First-principles data

Interstitial Mo in Al7BN8 in Cm (an ordered alloy) was studied in DD-RSH-CAM (remark: a lower state may be missing; less sure for a partly filled d or f shell; this method missed its lab check), where its (+2/+3) defect level above the top of the valence band equals 1.86 eV, its (+2/+3) defect level below the bottom of the conduction band equals 4.03 eV, its (+1/+2) defect level above the top of the valence band equals 2.24 eV, its (+1/+2) defect level below the bottom of the conduction band equals 3.65 eV, its (0/+1) defect level above the top of the valence band equals 2.91 eV and its donor ionization energy (0/+1) equals 2.98 eV.